Crystal & Case & Method & net upward shift of the niobium atom 142.44 fs into the trajectory [Å] & net upward shift of the niobium atom 178.44 fs into the trajectory [Å] & net upward shift of the niobium atom 226.44 fs into the trajectory [Å] \\
\hline
adsorbate-free Nb(100) & recoil ejection of Nb from the surface, single trajectory, 7.7 eV recoil of the topmost Nb atom along the outward surface normal, 9 Nb–Nb bonds to the substrate, cell area 0.87 nm², T = 0 K & r2SCAN molecular dynamics & 3.57 & 4.03 & 4.56 \\